Computed values

PET-OMat-S (machine-learned potential) gives Al₂Cu₆CoRu₃ (Cm) (uniaxial ε_[010] = +4.5%, ε_⊥ = 0) a strain energy of 18.84 meV per atom and an axial stress under uniaxial loading (tensile positive) of 10.11 GPa.

r2SCAN+D3(BJ) gives Te₃As₄ (R3̄m) (remark: doubtful) a density of states within about 0.4 eV of the Fermi energy of 0.194 states/eV per atom.

r²SCAN gives In₂Pd₄Ti₃ZrSb₂ (C2) (remark: doubtful) an average electron effective mass of 1.13 m_0.

GGA-PBEsol predicts that Pd₇LuCa₂P₃ (I4̄m2) has an enthalpy of formation of -0.97 eV/atom.

GFN1-xTB (tight binding) predicts that Nb₃TeS₅ (P31m) (remark: doubtful: it relaxed to a cell whose proportions differ from the given one's by over 8%) has a density of states within about 0.2 eV of the Fermi energy of 0.845 states/eV per atom.

PET-OMat-S (machine-learned potential) gives In₄Ag₄Se₅S₃ (P1) a V/N of 27.5 A^3/atom.

GGA-PBEsol predicts that Cs4AsI (Imma) has a calculated energy gap of 0.00 eV.

vdW-DF3-opt2 predicts that WTiNb₂C₄ (P3m1) has a density of states within about 0.2 eV of the Fermi energy of 0.559 states/eV per atom.